Within r2SCAN, NbRhP in Pnma is found to have a bulk modulus of 246 GPa.
In2Al6AsPSb6 in #8 was studied in SevenNet-0 (machine-learned potential), where its bulk modulus equals 50 GPa.
Within rev-vdW-DF2, SiSTe in #14 is found to have a bulk modulus of 15 GPa.
Within SevenNet-l3i5 (machine-learned potential), MgY3N in #167 (remark: doubtful) is found to have a bulk modulus of 75 GPa.
Pd8GaTe2 in P-1 was studied in PBEsol (remark: doubtful: it relaxed to a cell whose proportions differ from the given one's by over 8%), where its bulk modulus equals 158 GPa.
CdSn3Te4 in P4/mmm was studied in MACE-MPA-0 (machine-learned potential), where its bulk modulus equals 38 GPa.
Ti3Se in Pm-3n was studied in PBEsol, where its bulk modulus equals 125 GPa.
Cd2Zn3S2Se3 in Imm2 was studied in PBEsol, where its bulk modulus equals 64 GPa.
Within PET-OMAD-S (machine-learned potential), SrYAu2Zn2 in #164 is found to have a bulk modulus of 60 GPa.
Within SevenNet-0 (machine-learned potential), Co4Cu in #166 is found to have a bulk modulus of 218 GPa.
Within PBEsol, FeCo5Zn2 in #139 is found to have a bulk modulus of 195 GPa.
Within SevenNet-l3i5+D3(BJ) (machine-learned potential), CaSb2F12 in #5 is found to have a bulk modulus of 14 GPa.
Within HSE06, Sr4Pt2Pd in #166 is found to have a bulk modulus of 41 GPa.
Within MACE-MPA-0 (machine-learned potential), HfNb2TiO8 in #44 is found to have a bulk modulus of 194 GPa.
Within SevenNet-0 (machine-learned potential), Sc2InSe in R-3m (remark: doubtful: it relaxed to a cell whose proportions differ from the given one's by over 8%) is found to have a bulk modulus of 75 GPa.
Y3PtGa3Sn2 in #189 was studied in PBEsol, where its bulk modulus equals 77 GPa.
HfZrSiGeO8 in I-4m2 was studied in HSE06, where its bulk modulus equals 227 GPa.
Within PBEsol, CrGe2 in #62 is found to have a bulk modulus of 160 GPa.
Cu3NiTeSe3 in #160 was studied in MACE-MPA-0 (machine-learned potential), where its bulk modulus equals 23 GPa.
Ti6IrCo in #139 was studied in PET-OMat-S (machine-learned potential), where its bulk modulus equals 137 GPa.
Within PET-OMat-S (machine-learned potential), HfTiSi in #129 is found to have a bulk modulus of 133 GPa.
Within r2SCAN, Ti2CoIrAs2 in #115 is found to have a bulk modulus of 180 GPa.
Within SevenNet-l3i5 (machine-learned potential), Li2NiCu9 in #164 is found to have a bulk modulus of 117 GPa.
Within PBEsol, Hf3C in #182 is found to have a bulk modulus of 150 GPa.